First-principles data

LDA run on Ba2SrNSb (P4/mmm), on the lattice of Ba2SrNBi finished: min. optical phonon freq. at Γ (imag. as negative) = -39.04 cm^-1
r2SCAN run on In7P3AsSb3 (R3m, rhombohedral) (remark: metallic, and in good metals electrons carry most of the heat; the lattice part leaves out scattering by electrons, so may be too high) finished: min. optical phonon freq. at Γ (imag. as negative) = 23.16 cm^-1, direction-averaged lattice contribution to the thermal conductivity at room temperature = 9.476 W/(m·K), 300 K lattice thermal conductivity (LTC) transverse to the c axis = 10.70 W/(m·K), lattice thermal conductivity κL along c at room temperature = 7.037 W/(m·K), mean phonon thermal conductivity κph at room temperature, excluding phonon-isotope scattering = 9.511 W/(m·K)
r2SCAN run on Ti4ZnInN2 (P-6m2, hexagonal), uniaxially strained by -3% along [1-100], zero transverse strain finished: min. optical phonon freq. at Γ (imag. as negative) = 80.74 cm^-1
PBEsol run on Mg3HgO4 (P3m1, trigonal) finished: min. optical phonon freq. at Γ (imag. as negative) = 25.74 cm^-1, direction-averaged lattice contribution to the thermal conductivity at room temperature = 6.773 W/(m·K), 300 K lattice thermal conductivity (LTC) transverse to the c axis = 9.864 W/(m·K), lattice thermal conductivity κL along c at room temperature = 0.592 W/(m·K), mean phonon thermal conductivity κph at room temperature, excluding phonon-isotope scattering = 6.967 W/(m·K)
LDA run on Ga2Se2Te (R-3m, rhombohedral) finished: min. optical phonon freq. at Γ (imag. as negative) = -29.74 cm^-1
MACE-MPA-0 (machine-learned potential) run on Mg3BeAs2O (P4/mmm, tetragonal) finished: min. optical phonon freq. at Γ (imag. as negative) = -251.4 cm^-1
MACE-MPA-0 (machine-learned potential) run on Hf2Mo (P4/mmm, tetragonal) finished: min. optical phonon freq. at Γ (imag. as negative) = 45.59 cm^-1
PBEsol run on AgTlI2 (I4/mcm, tetragonal), under 3 GPa finished: min. optical phonon freq. at Γ (imag. as negative) = 24.55 cm^-1
rVV10 run on PbZnSSe (P63mc, hexagonal), under 3 GPa finished: min. optical phonon freq. at Γ (imag. as negative) = 19.43 cm^-1
PET-OMat-S (machine-learned potential) run on ScInN2 (C2/m, monoclinic) finished: min. optical phonon freq. at Γ (imag. as negative) = 120.2 cm^-1, direction-averaged lattice contribution to the thermal conductivity at room temperature = 7.854 W/(m·K), mean phonon thermal conductivity κph at room temperature, excluding phonon-isotope scattering = 7.858 W/(m·K)
PBEsol run on Sr2Hf3O8 (C2/m) finished: min. optical phonon freq. at Γ (imag. as negative) = 86.94 cm^-1, ⟨ε∞⟩ = 3.829, n_avg (long-wavelength limit, mean over directions) = 1.957
PET-MAD-S 1.6 (machine-learned potential) run on FrYSe2 (R-3m, rhombohedral), +0.8% uniaxial deformation along [11-20] finished: min. optical phonon freq. at Γ (imag. as negative) = 37.12 cm^-1
PBEsol run on SiO2 (P21/c, monoclinic), -1.5% (100) biaxial strain finished: min. optical phonon freq. at Γ (imag. as negative) = 21.75 cm^-1, ⟨ε∞⟩ = 2.279, n_avg (long-wavelength limit, mean over directions) = 1.510 [measured: unstrained SiO2 (amorphous): electronic permittivity 2.25, refractive index 1.46 (infrared)]
HSE06 run on Ga2AlP3 (P3m1, trigonal), lattice fixed to that of Ga2AlAs3 finished: min. optical phonon freq. at Γ (imag. as negative) = 54.10 cm^-1
r2SCAN run on Rh2IrSb (I4/mmm, tetragonal) finished: min. optical phonon freq. at Γ (imag. as negative) = 84.48 cm^-1
PBEsol run on Sc2PdAu3 (P4mm, tetragonal) finished: min. optical phonon freq. at Γ (imag. as negative) = 68.61 cm^-1